Q: What does DFT-PBEsol give for a neutral Si-on-Pt antisite (Si$_\text{Pt}$) (10-fold site) in Ca$_{2}$Pt$_{6}$Si$_{3}$ (P31m) (33 atoms per supercell, pure elements as reference)?
A: The formation energy is 0.34 eV.

Task: estimate the PET-OMAD-S (machine-learned potential) result for a neutral Ti-on-Ca antisite (Ti$_\text{Ca}$) in CaTiIr$_{2}$Ge (I$\bar{4}$m2) (25 atoms per supercell, pure elements as reference).
Answer: formation energy 1.35 eV

Task: estimate the DFT-PBEsol result for a neutral Pd monovacancy (V$_\text{Pd}$) (next to 8 Pd and 4 Ti) in ScTiPd$_{6}$ (P4/mmm) (32 atoms per supercell, pure elements as reference).
Answer: formation energy 2.16 eV

Q: What does DFT (r2SCAN) give for a neutral Ga monovacancy (V$_\text{Ga}$) (site 2 of 3) in YCu$_{6}$Ga$_{6}$ (C2/m) (26 atoms per supercell, pure elements as reference)?
A: The formation energy is 1.45 eV.

Task: estimate the vdW-DF2 result for a neutral Zn vacancy (12-fold site) in NiAg2Zn5 (I4/mmm) (32-atom cell, from the pure elements) (remark: doubtful: it includes the strain energy of another functional's geometry).
Answer: formation energy -1.32 eV

Q: What does PET-MAD-S 1.6 (machine-learned potential) give for a neutral Se vacancy (site 5 of 6) in PdZrMoSe6 (Cm) (27-atom cell, from the pure elements) (remark: doubtful: it includes the strain energy of another functional's geometry)?
A: The formation energy is 1.62 eV.

Task: estimate the DFT (LDA) result for a neutral Ti monovacancy (V$_\text{Ti}$) (site 1 of 2) in HfZrTiN$_{3}$ (P2/m) (24 atoms per supercell, pure elements as reference) (remark: doubtful: it includes the strain energy of another functional's geometry).
Answer: formation energy 4.27 eV

Task: estimate the DFT (r2SCAN) result for a neutral Ca vacancy in CaB12Sn (Fm-3m) (56-atom cell, from the pure elements).
Answer: formation energy 5.36 eV

Task: estimate the DFT-PBEsol result for a neutral Ga-on-La antisite in LaPtGaN (P4/nmm) (32-atom cell, from the pure elements).
Answer: formation energy 4.34 eV

Q: What does DFT-PBEsol give for a neutral Si-on-Ta antisite (Si$_\text{Ta}$) (9-fold site) in Ta$_{2}$Si (Pnma) (24-atom cell, Si-rich growth conditions)?
A: The formation energy is 1.43 eV.

Q: What does SevenNet-l3i5 (machine-learned potential) give for a neutral Si monovacancy (V$_\text{Si}$) in NpNi$_{2}$Si$_{2}$ (I4/mmm) (40 atoms per supercell, pure elements as reference)?
A: The formation energy is 1.51 eV.

Task: estimate the SevenNet-0 (machine-learned potential) result for a neutral Cd-on-Zn antisite in Mg2CdZnTe4 (Cm) (32-atom cell, from the pure elements).
Answer: formation energy 0.01 eV